According to r2SCAN+rVV10, the reaction Hf(NMe2)4 → C8H23HfN4* + H* (by C-H scission; Hf(NMe2)4 = tetrakis(dimethylamido)hafnium) at a full inhibitor layer of trimethylamine (bound by NMe3 → C3H8N* + ½ H2; 3.2 per nm²) on bare Ru(0001) (1.57 nm² cell) has a Bader charge of the reacting Ru atom at the transition state of 0.06 e, a Bader charge of the reacting C atom at the transition state of 0.27 e and a Bader charge of the reacting H atom at the transition state of -0.07 e.
According to detailed balance with unit sticking on rev-vdW-DF2, HCHO adsorbate on Al-terminated γ-TiAl (110) (remark: this method missed its lab check on binding energies) has a log10 of the desorption rate constant in s⁻¹ (200 °C) of -4.5, a log10 of the desorption rate constant in s⁻¹ (300 °C) of -0.7 and a log10 of the desorption rate constant in s⁻¹ (400 °C) of 1.9.
At the HSE06 on r2SCAN geometries level, a Zn atom (bonded to 4 O; 2.33 Å from the defect) at an O vacancy holding one H (charge +1; as H on metal; the missing O was bonded to 1 Ga and 2 Zn; nearest metals Ga at 1.5 Å, Zn at 2.0 Å, Zn at 2.6 Å, Ga at 2.9 Å and Ga at 2.9 Å) in amorphous InGaZnO4 quenched at 3 K/ps (remark: such values missed their lab check; a learned potential made the glass; includes a lasting rearrangement of the glass) shows a quadrupole coupling C_Q of ⁶⁷Zn of 20.5 MHz.
At the DD-PBE0 level, one F atom replacing one O atom in amorphous In-Ga-Zn oxide (In:Ga:Zn atomic ratio 4:2:3) (at the oxygen site whose three bonds to indium measured 2.07, 2.10 and 2.17 Å before defect formation) (remark: a learned potential made the glass; not checked against measurements; one site in one model; the ion has left its site, so it's more like an interstitial near a neutral vacancy) shows a transition level below conduction band (+1/-1) of -0.48 eV.